DFT results

HfSeTe (P3m1), neutral Hf vacancy, 27-atom cell, from the pure elements / PET-OMat-S (machine-learned potential) (remark: doubtful: it includes the strain energy of another functional's geometry) / ΔE$_{f}$ 4.55 eV
Cd3Zn3S5Se (P3m1), neutral Zn vacancy (next to 3 S and 1 Se), 36-atom cell, from the pure elements / PET-OMat-S (machine-learned potential) / ΔE$_{f}$ 3.51 eV
Sn$_{2}$SSe$_{2}$Te (P3m1), V$_{\mathrm{S}}$ (q = 0) defect, vs. pure elements, 24 atoms/cell / PBE+D3(BJ) / ΔE$_{f}$ 0.91 eV
Sc$_{2}$YN$_{3}$ (Pmmm), V$_{\mathrm{N}}$ (q = 0) defect (site 1 of 4), vs. pure elements, 24 atoms/cell / MACE-MPA-0+D3(BJ) (machine-learned potential) / ΔE$_{f}$ 3.47 eV
MgNaBO$_{3}$ (C2/c), Mg$_{\mathrm{Na}}$ (q = 0) defect, vs. pure elements, 36 atoms/cell / PBEsol / ΔE$_{f}$ 2.12 eV
PbSi$_{3}$Ge$_{4}$ (P$\bar{4}$m2), Si$_{\mathrm{Ge}}$ (q = 0) defect (next to 2 Pb and 2 Si), vs. pure elements, 32 atoms/cell / PBEsol / ΔE$_{f}$ 0.11 eV
GaAlP2 (R3m), neutral Al-on-Ga antisite (site 1 of 2), under -2.4% of biaxial strain in the (0001) plane ({111} on the underlying cubic axes), 32-atom cell, from the pure elements / r2SCAN (remark: doubtful: it includes the strain energy of another functional's geometry) / ΔE$_{f}$ -0.44 eV
TiAl$_{3}$ (titanium trialuminide) (C2/m), V$_{\mathrm{Al}}$ (q = 0) defect (next to 12 Al), 24-atom host supercell, Ti-rich regime / PET-OMat-S (machine-learned potential) / ΔE$_{f}$ 0.54 eV
Al$_{9}$Nb$_{3}$Ti$_{4}$ (P4/mmm), Al$_{\mathrm{Ti}}$ (q = 0) defect (site 2 of 3), vs. pure elements, 32 atoms/cell / SevenNet-0 (machine-learned potential) / ΔE$_{f}$ -0.21 eV
AlInCu$_{2}$O$_{4}$ (R$\bar{3}$m), Li$_{\mathrm{i}}$ (q = 0) defect, vs. pure elements, 32 atoms/cell / vdW-DF-cx (remark: doubtful: it includes the strain energy of another functional's geometry) / ΔE$_{f}$ 0.11 eV
AlGa$_{3}$PAs$_{3}$ (Pm), Ga$_{\mathrm{P}}$ (q = 0) defect, vs. pure elements, 32 atoms/cell / PBE+D3(BJ) (remark: doubtful: it includes the strain energy of another functional's geometry) / ΔE$_{f}$ 2.64 eV
Zn$_{5}$Se$_{2}$Te$_{3}$ (Cm), Te$_{\mathrm{Se}}$ (q = 0) defect (site 1 of 2), vs. pure elements, 30 atoms/cell / PBE (remark: doubtful: it includes the strain energy of another functional's geometry) / ΔE$_{f}$ 0.61 eV